DFT results

## Zr<sub>6</sub>AuSn (space group Pm-3, #200), substitutional gallium impurity at the tin site, 1 in every 4 substituted
DFT (r2SCAN) results
substitution energy: 0.3 eV

## YLu<sub>2</sub>ScO<sub>6</sub> (space group R3, #146), neutral lutetium vacancy (site 2 of 2), 30 atoms/cell
mTASK results
net spin moment of the cell: 3 μB
largest spin moment on one atom: 0.511 μB

## Nb<sub>3</sub>MoCo<sub>3</sub> (space group P6mm, #183)
PET-OMat-S (machine-learned potential) results
bulk modulus: 194 GPa

## Mg<sub>4</sub>ScRh<sub>5</sub> (space group P4/mmm, #123)
DFT (PBEsol) results
theoretical band gap: 0.0 eV

## Mg<sub>3</sub>ZnAl (space group C2/m, #12), (100) surface, 10.4-Å-thick slab
OFR2 results
density of states within about 0.2 eV of the Fermi level: 0.334 states/eV per atom

## VCr (space group Fd-3m), (111) surface, 13.3 Å film
r²SCAN+rVV10 results
density of states within about 0.2 eV of the Fermi level: 0.864 states/eV per atom

## Cr3Si-type trimolybdenum silicide, substitutional copper impurity at the molybdenum site, 1 in every 24 substituted
rVV10 results
remark: doubtful: it includes the strain energy of another functional's geometry
substitution energy: 1.8 eV

## Ta<sub>2</sub>CN (space group P-6m2, #187), substitutional silicon impurity at the carbon site, 1 in every 8 substituted
DFT (PBEsol) results
substitution energy: 3.4 eV

## La<sub>4</sub>YSn<sub>3</sub> (space group I4/mcm, #140), (101) surface, 8.3-Å-thick slab
hybrid DFT (HSE06) results
remark: doubtful: it includes the strain energy of another functional's geometry
surface energy: 0.9 J/m2

## Hf<sub>5</sub>S<sub>8</sub>Se<sub>2</sub> (space group P3m1, #156), neutral selenium vacancy (site 2 of 2), 45 atoms/cell
r²SCAN+D3(BJ) results
net spin moment of the cell: 1.911 μB
largest spin moment on one atom: 0.265 μB

## Zn2Ga4Se5S3 (space group Pm)
DFT-LDA results
remark: doubtful: it includes the strain energy of another functional's geometry
energy of mixing from ZnGa2Se4 and ZnGa2S4 in the R3m structure: 5.351 meV/atom

## Pb<sub>2</sub>CdSSe<sub>2</sub> (space group Imm2, #44), neutral selenium on the sulfur site, relative to the pure elements, supercell of 30 atoms
r²SCAN+rVV10 results
formation energy: 0.1 eV